compound, system, method, remark, peak total electron-impact ionization cross section [Å²], electron energy at the peak of the ionization cross section [eV]
gaseous MoH(CO)2, name: dicarbonylhydridomolybdenum, binary-encounter-Bethe (BEB) theory on Hartree-Fock orbitals with an ωB97M-V threshold, not checked against measurements; Hartree-Fock's electronic state may differ from DFT's, 11.6, 79